Simulation summary

When Sr2HfTiO6 (Pmm2) (+1% uniaxial strain along [010]) is calculated with PBE (remark: doubtful), the hole mass (harmonic mean over directions) is 1.325 m_e.
When a two-dimensional crystal of ordered MoS<sub>1.5</sub>Se<sub>0.5</sub> (-0.75% uniaxial strain along a shortest lattice vector) is calculated with r2SCAN, the lattice constant a is 3.193 Å, the lattice constant b is 5.577 Å, the mean distance to the nearest neighbour is 2.422 Å, the height between the outermost atoms is 3.265 Å, the shortest distance from Mo to its first shell of neighbours is 2.400 Å and the longest distance from Mo to its first shell of neighbours is 2.534 Å.
We ran rigid-ion Morse (force field) on Ba<sub>2</sub>TiSnO<sub>6</sub> (Amm2, orthorhombic) (+2% uniaxial strain along [001]) (remark: doubtful) and found that its energy relative to the unstrained cell is 3.802 meV/atom and its uniaxial stress, positive in tension is 4.479 GPa.
When a two-dimensional crystal of ordered VSe<sub>1.5</sub>Te<sub>0.5</sub> is calculated with PBEsol, the net moment is 0.3 μB/atom.
We ran WC on ordered Hf<sub>0.5</sub>Zr<sub>0.5</sub>O<sub>2</sub> (P-4m2, tetragonal) (+1.6% uniaxial strain along [110]) and found that its calculated band gap is 4.1 eV.
We ran PBE+U on MgZnGa4O8 (F-43m) and found that its hole mass (harmonic mean over directions) is 2.228 m_e.
When HfO2 (P42/nmc) (+1% biaxial strain in the (001) plane) is calculated with PBEsol, the lattice constant a is 3.588 Å, the lattice constant c is 5.111 Å, the density is 10.63 g/cm³, the mean distance to the nearest neighbour is 2.067 Å, the shortest distance from O to its first shell of neighbours is 2.067 Å and the longest distance from O to its first shell of neighbours is 2.067 Å. As measured, unstrained HfO2 (phase not stated) has a density of 10.1 g/cm³.
We ran MACE-MPA-0 (machine-learned potential) on TiC3O8 (C2) and found that its energy of formation is -1.5 eV/atom.